- tetragonal HfPb₂Pd₅ (I4/mmm): r2SCAN meta-GGA formation energy -0.4 eV atom⁻¹
- trigonal C₂Hg₃MoNb₃Pd (P3̄m1): r2SCAN meta-GGA formation energy -0.3 eV atom⁻¹
- orthorhombic BaCuTe₃Y (Cmcm): r²SCAN+rVV10 formation energy -1.5 eV atom⁻¹
- monoclinic Cu₆S₉SiSn₂ (C2): r²SCAN+rVV10 formation energy -0.5 eV atom⁻¹
- orthorhombic S₃Sn₂Sr (Imm2): r²SCAN+rVV10 formation energy -1.1 eV atom⁻¹
- tetragonal GeP₂Zn (P4̄m2): r2SCAN meta-GGA formation energy -0.3 eV atom⁻¹ [experimental value: GeP2Zn (I-42d): formation enthalpy = -96.7 kJ/mol]
- orthorhombic CuInNiPd (Pmmm): r2SCAN meta-GGA formation energy -0.2 eV atom⁻¹
- orthorhombic ordered Cd₀.₃₇₅Zn₀.₆₂₅O (Pmc2₁): HSE06 hybrid DFT formation energy -1.3 eV atom⁻¹
- K4Na4Tl3InAl4F24 (P-42m): r²SCAN+rVV10 formation energy -3.2 eV atom⁻¹
- stishovite (SiO2) (P42/mnm): r2SCAN meta-GGA formation energy -2.9 eV atom⁻¹ [experimental value: formation enthalpy = -874.4 kJ/mol (stishovite, 298 K)]
- monoclinic AgO₄S (P2₁/m): r2SCAN meta-GGA formation energy -1.0 eV atom⁻¹
- Ag4ZrO5 (C2/m): r2SCAN meta-GGA formation energy -1.2 eV atom⁻¹
- Sb3NF6 (R3): r²SCAN+rVV10 formation energy -1.9 eV atom⁻¹
- trigonal Fe₂Si₃Y (P3̄m1): r2SCAN meta-GGA formation energy -0.4 eV atom⁻¹
- tetragonal In₂S₄Sr (I422): r²SCAN+rVV10 formation energy -1.2 eV atom⁻¹
- trigonal Ag₃In₉Ni₅Sn₂Zn (P3m1): r2SCAN meta-GGA formation energy -0.1 eV atom⁻¹
- orthorhombic Cs₆Cu₃MnS₈Se₄Ta₂ (Fddd): r2SCAN meta-GGA formation energy -1.2 eV atom⁻¹
- tetragonal Ba₃In₂O₄Y (P4̄2m): DFT (PBEsol) formation energy -2.3 eV atom⁻¹
- NaLa4InGe2Te3 (P3m1): r2SCAN meta-GGA formation energy -1.2 eV atom⁻¹
- tetragonal Ag₂Hg₂SnZr₁₅ (P4₂/m): r²SCAN+rVV10 formation energy -0.2 eV atom⁻¹
- tetragonal BaN₂Nb₄O₃ (I4/mmm): r2SCAN meta-GGA formation energy -1.9 eV atom⁻¹
- trigonal Hf₂Li₇N₆Sc (P3̄1m): r2SCAN meta-GGA formation energy -1.2 eV atom⁻¹
- Er2Os3Ir (P63/mmc): r2SCAN meta-GGA formation energy -0.6 eV atom⁻¹
- rhombohedral Cu₄Pd₂Pt (R3̄m): r2SCAN meta-GGA formation energy -0.1 eV atom⁻¹
- triclinic Ba₃O₃₂P₈PdV₄ (P1): r²SCAN+U formation energy -2.6 eV atom⁻¹
- trigonal BiNi₂O₆ (P3̄1m): r²SCANh formation energy -0.9 eV atom⁻¹
- Ba4Ir6O19 (I23): r2SCAN meta-GGA formation energy -1.6 eV atom⁻¹
- triclinic Fe₁₂O₃₂P₇Sb (P1): r²SCAN+U formation energy -2.1 eV atom⁻¹
- Li2GaAlO4 (Imma): r2SCAN meta-GGA formation energy -2.6 eV atom⁻¹
- In3AlO6 (R3): r2SCAN meta-GGA formation energy -2.2 eV atom⁻¹
- trigonal ordered CaMg₁.₅Cd₀.₅P₂ (P3̄m1): r2SCAN meta-GGA formation energy -1.0 eV atom⁻¹
- cubic Cs₄F₉H₃La₂Na₂ (Pm3̄m): r2SCAN meta-GGA formation energy -2.7 eV atom⁻¹